First-principles data

GaMg2CuSe4 [I-42m] by DD-r²SCANH with spin-orbit coupling → lowest direct band-to-band transition energy minus band gap in DD-r2SCANH 0.00 eV
SeO2 [P42/mbc] by DD-r²SCANH with spin-orbit coupling → lowest direct band-to-band transition energy minus band gap in DD-r2SCANH 0.25 eV
Cd(OH)Cl [P63mc] by DD-r²SCANH with spin-orbit coupling → lowest direct band-to-band transition energy minus band gap in DD-r2SCANH 0.00 eV
BaSm2O4 [Pnma] by DD-r²SCANH (remark: 4f levels left out) → lowest direct band-to-band transition energy minus band gap in DD-r2SCANH 0.00 eV
AlSiS [R-3m] by DD-r²SCANH → lowest direct band-to-band transition energy minus band gap in DD-r2SCANH 0.70 eV
ZnGeAsP [Cc] by DD-r²SCANH with spin-orbit coupling → lowest direct band-to-band transition energy minus band gap in DD-r2SCANH 0.08 eV
Ca5Si2N6 [C2/m] by DD-r²SCANH → lowest direct band-to-band transition energy minus band gap in DD-r2SCANH 0.04 eV
Zr7Sr2O16 [R-3] by DD-r²SCANH with spin-orbit coupling → lowest direct band-to-band transition energy minus band gap in DD-r2SCANH 0.17 eV